## a-WO3 surface (4.1 OH nm⁻²) representing the native oxide of tungsten, reaction C3H9OSi* + H2 → C3H10OSi + H* at a full inhibitor layer of (dimethylamino)trimethylsilane (bound by SiMe3(NMe2) + H* → SiC3H9* + C2H7N; 2.7 per nm²), 1.46 nm² of surface per supercell
r2SCAN+rVV10 results
remark: one patch of a glass that a learned potential made
Bader charge of the reacting O atom at the transition state: -1.40 e
Bader charge of the reacting W atom at the transition state: 3.09 e

## vacuum-separated ZrO2 (100) slab containing 6 cation planes and constructed from the antipolar orthorhombic structure (space group Pbca), indices based on a 10.1 × 5.3 × 5.1 Å unit cell, bare surfaces
r2SCAN+rVV10 results
remark: not checked against measurements
interlayer spacing between cation layers 1 and 2 (numbered from the surface, averaged over both faces): 2.275 Å
interlayer spacing between cation layers 2 and 3 (numbered from the surface, averaged over both faces): 2.715 Å
interlayer spacing between cation layers 3 and 4 (numbered from the surface, averaged over both faces): 2.321 Å

## electron-impact ion-pair formation from gas-phase S(OH)2 yielding S(OH)⁺ and OH⁻
PBE0-D3(BJ)//ωB97X-D3(BJ) results
remark: not checked against measurements
0 K thermochemical threshold energy: 10.86 eV

## Ru(0001), with a full layer of H in fcc hollows, Br atom (bonded to 3 Ru of the surface) of reacted Br2 (split into 2 × Br (on Ru)), coverage 0.99 per nm²
r2SCAN ΔSCF on r2SCAN+rVV10 geometries results
remark: not checked against measurements; other products may be lower
Br 3d5/2 XPS BE shift (ref. Br bonded to Br in Br2 gas, adsorbate-free surface WF added): -3.49 eV
ΔBE_initial(Br 3d5/2) vs Br bonded to Br in gas-phase Br2 (adsorbate-free surface WF added): 0.02 eV
Br 3d5/2 final-state shift with respect to Br bound to Br in gas-phase Br2 after addition of the adsorbate-free substrate's work function: -3.51 eV